Simulation summary

Au1 Na2 Sb1 [Cmcm, No. 63] was studied in optB88-vdW, where its enthalpy of formation equals -0.48 eV per atom. Within r2SCAN, a neutral Al vacancy (V_Al) (site 2 of 6) in ordered AlP0.5As0.5 [Pm, No. 6] (supercell size: 24 atoms, reference: pure elements) (remark: doubtful: the cell, or its vacuum, may be too small for this result) is found to have an E_form of 3.87 eV.